We ran MS0 on NaGaGeO4 in I-4 and found that its mean atomic volume is 14.2 Å3/atom.

We ran DFT (PBEsol) on CdAs2PbO6 in R3 and found that its electron effective mass is 1.16 m₀.

When TiCr2 in Fd-3m (+3% biaxial (001) strain at constant perpendicular cell length) is calculated with MACE-MPA-0 (machine-learned potential), the strain energy per atom is 27.76 meV per atom and the mean in-plane stress (negative in compression) is 10.31 GPa.

We ran r2SCAN meta-GGA on Fr2LuAgI6 in Fm-3m and found that its volumetric mass density is 5.677 g cm⁻³, its mean nearest-neighbour (NN) spacing is 3.238 angstrom, its lattice constant a is 12.04 angstrom and its avg. distance from I to its 2 NNs is 3.009 angstrom.

When CaO3 in Aea2 (+1.5% isotropic strain within the (001) plane) is calculated with DFT-LDA, the mean atomic volume is 11.5 Å3/atom.

We ran HSE06 hybrid DFT on Hf2InN in P6_3/mmc and found that its enthalpy of formation is -1.08 eV atom⁻¹.

When Fe2Co3Sn in P-3m1 (at the lattice parameters of Fe2Co3Ge) is calculated with TM, the magnetic moment per atom is 1.66 μB per atom.

We ran HSE12 on Ti2CO in R3m (remark: without LO-TO splitting) and found that its top zone-centre optical mode is 731 cm⁻¹.